Simulation summary

gas-phase electron-impact dissociative ionization e + GaH(OH)2 → GaH(OH)⁺ + OH + 2e by PBE0-D3(BJ)//ωB97X-D3(BJ) (remark: not checked against measurements) -> thermochemical reaction threshold ΔE(0 K) 11.61 eV